First-principles data

Cs2InAlCl6 (Fm-3m) (lattice parameters set to Cs2InAlBr6 values) was studied in PET-OMAD-S (machine-learned potential), where its elastic constant C11 equals 17.24 GPa, its elastic constant C12 equals 3.18 GPa and its elastic constant C44 equals -22.85 GPa.
Within PET-OMat-S (machine-learned potential), Fe2RhNi (P4/mmm) is found to have an elastic constant C11 of 170.9 GPa, an elastic constant C12 of 183.3 GPa, an elastic constant C13 of 131.5 GPa, an elastic constant C33 of 262.9 GPa and an elastic constant C44 of 93.40 GPa.
Within EAM (force field), CoPtAl2 (Fm-3m) is found to have an elastic constant C11 of 86.61 GPa, an elastic constant C12 of 133.2 GPa and an elastic constant C44 of 45.00 GPa.
Within SevenNet-l3i5 (machine-learned potential), NbCrGe (P3m1) (remark: doubtful: it relaxed to a cell whose proportions differ from the given one's by over 8%) is found to have an elastic constant C11 of 163.4 GPa, an elastic constant C12 of 135.1 GPa, an elastic constant C13 of 159.1 GPa, an elastic constant C33 of 322.6 GPa and an elastic constant C44 of 5.19 GPa.
Pd2GeSi (P4/mmm) was studied in SevenNet-l3i5 (machine-learned potential) (remark: doubtful: it relaxed to a cell whose proportions differ from the given one's by over 8%), where its elastic constant C11 equals 135.3 GPa, its elastic constant C12 equals 147.6 GPa, its elastic constant C13 equals 139.2 GPa, its elastic constant C33 equals 151.5 GPa and its elastic constant C44 equals -2.66 GPa.
ZrSi7C8 (P3m1) was studied in SevenNet-l3i5 (machine-learned potential), where its elastic constant C11 equals 351.6 GPa, its elastic constant C12 equals 125.1 GPa, its elastic constant C13 equals 88.65 GPa, its elastic constant C33 equals 391.6 GPa and its elastic constant C44 equals -1.32 GPa.
RuZr2N3 (P-3m1) was studied in SevenNet-l3i5 (machine-learned potential), where its elastic constant C11 equals 314.6 GPa, its elastic constant C12 equals 266.3 GPa, its elastic constant C13 equals 184.9 GPa, its elastic constant C33 equals 292.3 GPa and its elastic constant C44 equals 23.19 GPa.
Pb2HgSTe2 (P3m1) (lattice parameters set to Cd2HgSTe2 values) was studied in PET-MAD-S 1.6 (machine-learned potential), where its elastic constant C11 equals 34.03 GPa, its elastic constant C12 equals 61.16 GPa, its elastic constant C13 equals 42.49 GPa, its elastic constant C33 equals 58.60 GPa and its elastic constant C44 equals -85.25 GPa.
Rb3LiO2 (Pn-3m) was studied in MACE-MPA-0 (machine-learned potential), where its elastic constant C11 equals 64.87 GPa, its elastic constant C12 equals 4.85 GPa and its elastic constant C44 equals -18.50 GPa.
Fe4CoPd2Ni (R3m) was studied in MACE-MPA-0 (machine-learned potential), where its elastic constant C11 equals 269.8 GPa, its elastic constant C12 equals 139.1 GPa, its elastic constant C13 equals 101.8 GPa, its elastic constant C33 equals 299.3 GPa and its elastic constant C44 equals 9.44 GPa.
Within PET-OMAD-S (machine-learned potential), CaBe2Sb2 (P-3m1) is found to have an elastic constant C11 of 112.9 GPa, an elastic constant C12 of 32.03 GPa, an elastic constant C13 of 34.25 GPa, an elastic constant C33 of 92.49 GPa and an elastic constant C44 of -37.78 GPa.
TiCu (P3m1) was studied in MACE-MPA-0 (machine-learned potential), where its elastic constant C11 equals 89.93 GPa, its elastic constant C12 equals 125.6 GPa, its elastic constant C13 equals 88.18 GPa, its elastic constant C33 equals 192.9 GPa and its elastic constant C44 equals 25.63 GPa.